Computed values

Within rev-vdW-DF2, cubic RuO₄ (P4̄3n, #218) is found to have an energy difference E(C2/c) − E(this phase) of 0.000 eV atom⁻¹.
tetragonal Ru₂Al₃ (I4/mmm, #139) (ideal stoichiometry) was studied in PBEsol + transition-state theory with r2SCAN vibrations (remark: the same calculation in r2SCAN missed its lab check on diffusion in compounds; uses lower magnetic states in which it wasn't relaxed; a lower path may exist), where its activation energy for net-transport (non-tracer) diffusion of Ru in the basal plane at 300 °C equals 4.50 eV, its log10 of the mass-transport (not tracer) diffusion coefficient of Ru in cm²/s at 100 °C in the basal plane equals -61.5, its log10 of the mass-transport (not tracer) diffusion coefficient of Ru in cm²/s at 300 °C in the basal plane equals -40.3 and its log10 of the mass-transport (not tracer) diffusion coefficient of Ru in cm²/s at 400 °C in the basal plane equals -34.5.
Within rev-vdW-DF2, Fe single atom + V_S(top) + V_S(bottom), same column, in free-standing 1H-TaS₂ monolayer (at the top of the penetration barrier) is found to have an out-of-plane distance from the centre plane of the sheet of 0.22 angstrom, a net atomic charge of Fe from Bader analysis of -0.48 e, a Hirshfeld spin moment of Fe of 1.23 μB, a total magnetisation of 1.25 μB, a shortest Fe-Ta distance of 2.30 angstrom and a sheet deformation energy of 0.70 eV.
Within r2SCAN, C_Si–Sn_Si in alpha-quartz SiO₂ (P3₂21, #154) (charge 0, C1 symmetry, local vibrational mode: the highest of 5, in a phonon gap) (remark: the structure may be metastable in r2SCAN) is found to have an angle between the c axis and the displacement of the defect C atom of 85 degrees.